DFT results

PW91 predicts that delta3-molybdenum mononitride has a density of states within about 0.4 eV of the Fermi level of 0.407 states/eV per atom.

PBE predicts that B20 osmium monosilicide has a calculated smallest direct gap of 0.564 eV. Experiment gives OsSi (P213) a band gap of 0.34 eV (cubic).